Q: What does r2SCAN+rVV10 give for a 4-atom Co cluster on monolayer MoSe2 (remark: this method missed its lab check; reactions weren't searched for, so a lower one may exist)?
A: The relative energy of the surface-bond-cleaving geometry versus the lowest-lying intact geometry is -2.73 eV.

Task: estimate the r2SCAN+rVV10 result for MoCl5 adsorbed on a full inhibitor layer of butanal (bound by butanal → C4H7O* + ½ H2; 5.6 per nm²), less one molecule per cell, on TiN(100) (clean surface) (1.78 nm² supercell) (remark: not checked against measurements; its electronic state is in doubt; the adsorbed precursor is ionized, so this holds only at about one per cell).
Answer: molecular adsorption energy (negative if bound) -1.81 eV

Task: estimate the PBEsol on HSE06 geometries result for the In–vacancy complex (InSi–VSi) in Si (silicon) (charge -2, spin 1/2, about C2h symmetry, nucleus: Si with 4 Si at 2.36 to 2.38 Å, 3.94 Å from the atom with the most spin, mean of 4 alike) (remark: the isotropic part lacks core polarization).
Answer: ²⁹Si a_iso -8.92 MHz and axial component b of the ²⁹Si hyperfine tensor (A∥ = a + 2b) -1.08 MHz

Task: estimate the LAK on r2SCAN geometries result for an O atom (neighbours Ga at 1.91 Å (which has 4 O), Zn at 2.08 Å (4 O), In at 2.25 Å (5 O), In at 2.31 Å (5 O); 2.26 Å from the defect) at an O vacancy (charge +2; the missing O was bonded to 1 In and 2 Ga; nearest metals In at 2.2 Å, Ga at 2.2 Å, Ga at 2.3 Å, In at 3.4 Å and Zn at 3.4 Å) in amorphous InGaZnO_x (In/Ga/Zn molar ratio 2/3/1) (remark: such values missed their lab check; a learned potential made the glass).
Answer: ¹⁷O NMR quadrupolar coupling parameter C_Q -2.85 MHz and electric field gradient asymmetry parameter 0.79

Q: What does r2SCAN+rVV10//rev-vdW-DF2 give for SiF4 adsorbed on Si-terminated ZrSi2(021) (axes c < a < b) (remark: the same calculation in rev-vdW-DF2 missed its lab check on binding energies)?
A: The adsorption free energy in the harmonic approximation at 200 °C and 10 Pa is 0.82 eV, the adsorption free energy in the harmonic approximation at 300 °C and 10 Pa is 1.03 eV and the adsorption free energy in the harmonic approximation at 400 °C and 10 Pa is 1.24 eV.

Task: estimate the PBE0-D3(BJ)//ωB97X-D3(BJ) result for the gas-phase dissociation Mo(C4H6)(CO) → Mo(CO) + 1,3-C4H6 (ligand: butadiene) (remark: not checked against measurements).
Answer: BDE at 0 K 2.85 eV

Task: estimate the r2SCAN meta-GGA result for a Ga atom (bonded to 4 O; to 5 O without the defect; 2.48 Å from the defect) at interstitial H (charge -1; as H on metal; nearest metals Ga at 1.5 Å, Ga at 2.5 Å, In at 2.5 Å, Ga at 3.0 Å and Ga at 3.2 Å) in a-InGaO (In:Ga = 1:5) (remark: not checked against measurements; a learned potential made the glass; usually not the lowest form at this charge; includes a lasting rearrangement of the glass; without the cell's charged background, about 0.2 eV higher per unit of positive charge; with the core hole its sign may differ).
Answer: Ga 1s BE shift (initial state only) vs. mean Ga BE of the defect-free film -0.17 eV and initial-state Ga 1s core-level binding energy shift relative to the same atom in the defect-free structure -0.21 eV

Task: estimate the HSE06 hybrid DFT result for C on Si's site next to O on C's site in 3C-SiC (F-43m) (in its lowest form at each charge) (remark: not checked against measurements).
Answer: (+2/+1) charge transition level above the VBM at -1.5% hydrostatic volume change 1.309 eV, (+2/+1) charge transition level above the VBM at +1.5% hydrostatic volume change 1.288 eV, charge transition level ε(+2/+1) relative to the VBM at -2% biaxial strain in the (001) plane, most favorable defect orientation 1.234 eV, charge transition level ε(+2/+1) relative to the VBM at +2% biaxial strain in the (001) plane, most favorable defect orientation 1.132 eV, ε(+2/+1) − E_VBM for the lowest-energy orientation under [110] uniaxial stress at -1% strain 1.225 eV and ε(+2/+1) − E_VBM for the lowest-energy orientation under [110] uniaxial stress at +1% strain 1.246 eV

Q: What does r2SCAN-D4//ωB97X-D3(BJ) give for the gas-phase dissociative electron attachment e⁻ + iPrOH → CH3CHOH + CH3⁻ (parent molecule: isopropanol) (remark: not checked against measurements)?
A: The thermochemical reaction threshold ΔE(0 K) is 3.40 eV.

Q: What does r2SCAN meta-GGA give for Σ3 (112)[1-10] symmetric tilt grain boundary of CsCl-structured RuAl with substitutional Co on Ru sites (solute coverage of 1.15 nm⁻²) (remark: the functionals differ on the solute's moment)?
A: The Co impurity moment is 1.72 Bohr magnetons.

Task: estimate the one-shot HSE06 on r2SCAN+rVV10 orbitals and geometries result for an unsupported ultrathin film of rutile-phase TiO2 (P42/mnm) consisting of 3 cation planes parallel to (100) (uncovered surfaces) (remark: this method missed its lab check; the k-mesh can miss a band edge).
Answer: ionization energy from the bulk VBM averaged over both surfaces 8.48 eV

Q: What does r2SCAN meta-GGA give for a Zn atom (bonded to 4 O; 2.38 Å from the defect) at interstitial H (charge +1; as a hydroxyl; nearest metals Zn at 2.3 Å, Zn at 2.4 Å, Ga at 2.5 Å, In at 2.9 Å and In at 2.9 Å) in amorphous InGaZnO_x (In/Ga/Zn molar ratio 2/1/3) (remark: not checked against measurements; a learned potential made the glass; without the cell's charged background, about 0.2 eV higher per unit of positive charge; with the core hole its sign may differ)?
A: The Zn 1s BE shift (initial state only) vs. mean Zn BE of the defect-free film is -0.05 eV and the initial-state Zn 1s core-level binding energy shift relative to the same atom in the defect-free structure is 0.01 eV.

Q: What does ωB97M-V//ωB97X-D3(BJ) give for gaseous SiMe(NC4H8) (name: methyl(pyrrolidino)silicon) (remark: not checked against measurements)?
A: The vertical ionization energy is 7.89 eV and the IP_ad is 7.48 eV.

Q: What does HSE06 on r2SCAN geometries give for an O atom (neighbours Ga at 1.83 Å (which has 4 O), Ga at 1.85 Å (4 O), Ga at 1.95 Å (5 O); 2.42 Å from the defect) at an O vacancy holding one H (charge +1; as H on metal; the missing O was bonded to 2 In and 2 Ga; nearest metals In at 2.0 Å, Ga at 2.3 Å, In at 2.3 Å, Ga at 2.4 Å and In at 2.9 Å) in amorphous InGaZnO_x (In/Ga/Zn molar ratio 3/2/1) (remark: such values missed their lab check; a learned potential made the glass)?
A: The ¹⁷O NMR quadrupolar coupling parameter C_Q is 5.75 MHz and the electric field gradient asymmetry parameter is 0.40.

Task: estimate the r2SCAN ΔSCF on HSE06 geometries result for an O atom (bonded to 2 Si at 1.63 to 1.64 Å with an angle of 145°; 4.1 Å from the defect's centre; 0.1 Å into the Si from the interface) at a Si dangling bond (backed by three Si) (charge +1; 1.0 Å into the Si from the interface) in a stack of HfSiO4 on Si(001) (remark: atoms' shifts narrowly missed their lab check; one small model of the interface; a final state kept from drawing electrons into an empty level; includes this model's interface dipole).
Answer: ΔBE(O 1s) vs. the interior mean of defect-free amorphous HfSiO4 0.02 eV

Q: What does r2SCAN+rVV10//rev-vdW-DF2 give for the reaction Co(iPr-dad)* → Co* + iPr-dad* on Si-terminated CoSi2(111) (iPr-dad: 1,4-diisopropyl-1,4-diazabutadiene) (remark: this method puts whole depositions too far uphill)?
A: The ΔE_rxn (species adsorbed separately) is -0.29 eV.

Q: What does scalar-relativistic r2SCAN give for an isolated neutral Na–K atom pair (lowest electronic state found, positive when K carries the partial positive charge)?
A: The dipole moment μ at an interatomic distance of 0.125 Å is 4.33 D, the dipole moment μ at an interatomic distance of 0.15 Å is 4.28 D, the dipole moment μ at an interatomic distance of 0.2 Å is 4.35 D, the dipole moment μ at an interatomic distance of 0.25 Å is 4.25 D, the dipole moment μ at an interatomic distance of 0.3 Å is 1.40 D and the dipole moment μ at an interatomic distance of 0.35 Å is 0.25 D.

Task: estimate the transition-state theory on optB88-vdW//r2SCAN+rVV10 result for dichlorobis(cyclopentadienyl)hafnium adsorbed on a full inhibitor layer of acetylacetone (enol) (bound by Hacac + NH2* → C5H7O2* + NH3; 3.4 per nm²) on amorphous Si3N4 with 4.3 NH2 and 4.3 NH per nm² (1.16 nm² cell, gas at 10 Pa) (remark: not checked against measurements; one patch of a glass that a learned potential made; the slab has a lower form; with estimated vibrations).
Answer: base-10 logarithm of the equilibrium fractional coverage of the intact adsorbate at 250 °C, without reactions -5.5

Q: What does r2SCAN+rVV10 give for the reaction acetone → C3H6O(CH3)* (in which the surface's Si-C bond parts, with what it took from the surface in brackets) on methyl-terminated amorphous SiO2 with residual OH (2.8 Si-CH3 and 1.4 OH per nm²), a model of SiOCH (1.45 nm² supercell) (remark: one patch of a glass that a learned potential made; the slab may have a lower form)?
A: The Bader charge of the reacting Si atom at the transition state is 3.22 e and the Bader charge of the reacting O atom at the transition state is -1.37 e.

Task: estimate the r2SCAN meta-GGA result for F at the Σ5 (310)[001] symmetric tilt grain boundary in fcc Cu (substituted for Cu, areal solute concentration 2.47 atoms/nm²).
Answer: minimum F-Cu distance 2.06 Å, Bader partial charge on the F solute -0.77 e and grain boundary expansion relative to the clean boundary, measured along the boundary normal 0.00 Å

Task: estimate the transition-state theory on rev-vdW-DF2//r2SCAN+rVV10 result for the reaction SiH4 → SiH3* + H* (opening one of the surface's Si-Ge bonds) on Si0.5Ge0.5(100)(2×1) at 1 ML H coverage (one H on each dimer atom) (cell footprint 1.22 nm², gas pressure set to 10 Pa) (remark: this method missed its lab check on sticking probabilities; one random arrangement of the alloy; with estimated vibrations).
Answer: log10[k(250 °C)/s⁻¹] for the adsorbed precursor state reacting -6.1

Task: estimate the scalar-relativistic r2SCAN result for an isolated neutral Sc–Br atom pair (lowest electronic state found, positive when Br carries the partial positive charge).
Answer: dipole moment μ at an interatomic distance of 1.2 Å 0.63 D, dipole moment μ at an interatomic distance of 1.3 Å 0.05 D, dipole moment μ at an interatomic distance of 1.4 Å -0.93 D, dipole moment μ at an interatomic distance of 1.5 Å -1.14 D, dipole moment μ at an interatomic distance of 1.6 Å -1.12 D and dipole moment μ at an interatomic distance of 1.8 Å -1.02 D

Task: estimate the ωB97M-V//ωB97X-D3(BJ) result for the gas-phase ligand exchange RhCp(CO)2 + Al(CH3)3 → Rh(CH3)(CO)2 + Al(CH3)2Cp.
Answer: κ_Eck at 100 °C for the highest-lying TS 1, κ_Eck at 200 °C for the highest-lying TS 1, κ_Eck at 300 °C for the highest-lying TS 1 and κ_Eck at 400 °C for the highest-lying TS 1

Q: What does rev-vdW-DF2 give for an adlayer of CH3CH(CH2)CH3 on Al/Sc-terminated Al3Sc(111) (1.16 nm² cell) (remark: not checked against measurements)?
A: The adsorbate formation energy averaged over the layer, 0.9 nm⁻², with chemical potentials set by CH4(g) and H2(g) is 2.04 eV, the adsorbate formation energy averaged over the layer, 1.7 nm⁻², with chemical potentials set by CH4(g) and H2(g) is 2.03 eV, the adsorbate formation energy averaged over the layer, 2.6 nm⁻², with chemical potentials set by CH4(g) and H2(g) is 2.02 eV, the adsorbate formation energy averaged over the layer, 3.4 nm⁻², with chemical potentials set by CH4(g) and H2(g) is 2.00 eV, the adsorbate formation energy averaged over the layer, 4.3 nm⁻², with chemical potentials set by CH4(g) and H2(g) is 2.24 eV and the adsorbate formation energy averaged over the layer, 5.2 nm⁻², with chemical potentials set by CH4(g) and H2(g) is 2.50 eV.

Q: What does r2SCAN+rVV10 give for polar o-ZrO2 with 3.12% of the cations replaced by Ba and 1.56% of the O sites left vacant as compensation (Zr31BaO63 SQS (one configuration), (111) film strained biaxially by +2%, collective polarization reversal, anions crossing the cation planes, Pbcm-mediated)?
A: The transition-state cell volume normalized per cation site is 34.43 Å3 and the calculated band gap (at the transition state) is 3.9 eV.

Q: What does HSE06 on r2SCAN geometries give for a Zn atom (bonded to 4 O; 3.10 Å from the defect) at interstitial H (charge -1; as H on metal; nearest metals Ga at 1.6 Å, Zn at 3.1 Å, Zn at 3.2 Å, Ga at 3.2 Å and Zn at 3.3 Å) in amorphous InGaZnO4 of low density (5.24 g/cm³) (remark: such values missed their lab check; a learned potential made the glass; usually not the lowest form at this charge; the sign means little, as η is near 1)?
A: The ⁶⁷Zn quadrupole coupling constant (C_Q) is 19.0 MHz.

Task: estimate the ωB97M-V//ωB97X-D3(BJ) result for gaseous HfCl4(C2H4) (name: tetrachloro(ethylene)hafnium) (remark: not checked against measurements).
Answer: vertical ionization energy 10.85 eV, vertical electron affinity (VEA) 0.75 eV, adiabatic electron affinity EA_ad 1.98 eV and vertical detachment energy (VDE) of the anion 3.29 eV

Task: estimate the transition-state theory with Eckart tunneling on ωB97M-V//ωB97X-D3(BJ) result for the bimolecular gas-phase exchange SiHCl3 + AlI3 → SiCl3I + AlHI2 (remark: not checked against measurements).
Answer: base-10 logarithm of the high-pressure-limit probability of reaction per collision at 100 °C -19.0, base-10 logarithm of the high-pressure-limit probability of reaction per collision at 200 °C -16.2, base-10 logarithm of the high-pressure-limit probability of reaction per collision at 300 °C -14.5 and base-10 logarithm of the high-pressure-limit probability of reaction per collision at 400 °C -13.2

Task: estimate the ωB97M-V with measured sublimation enthalpies result for the reaction Rh(cod)Cp(g) + 26 HCOOH(g) → Rh(s) + 39 CO(g) + 43/2 H2(g) + 13 H2O(g) (cod: 1,5-cyclooctadiene) (remark: this method missed its lab check).
Answer: ΔH_rxn(298 K) 24.29 eV

Q: What does a collision-limit estimate on ωB97M-V//PBE0-D3(BJ) give for the gas-phase reaction WH5 → WH4 + H (remark: not checked against measurements)?
A: The log10(k∞,max/s⁻¹) at 200 °C is -9.1, the log10(k∞,max/s⁻¹) at 300 °C is -4.8 and the log10(k∞,max/s⁻¹) at 400 °C is -1.7.

Q: What does PBE0-D3(BJ)//ωB97X-D3(BJ) give for the gas-phase ion-pair formation e⁻ + Ta(O)H(OiPr)2 → TaH(OiPr)2⁺ + O⁻ + e⁻ (remark: not checked against measurements)?
A: The thermochemical reaction threshold ΔE(0 K) is 12.76 eV.

Q: What does harmonic transition-state theory on optB88-vdW//rev-vdW-DF2 give for the reaction Mo(N(CH3)2)4* + O* → Mo(CH3NCH2)(N(CH3)2)3* + OH* on Mo(110) precovered with 4.6 O per nm² (surface cell area 1.75 nm²) (remark: the same calculation in rev-vdW-DF2 missed its lab check on clean surfaces' barriers; may be too fast, as any rise to the separated fragments isn't counted)?
A: The log10 of the site-normalized forward rate constant in s⁻¹ at unit coverages, 200 °C is -0.3, the log10 of the site-normalized forward rate constant in s⁻¹ at unit coverages, 300 °C is 1.9 and the log10 of the site-normalized forward rate constant in s⁻¹ at unit coverages, 400 °C is 3.5.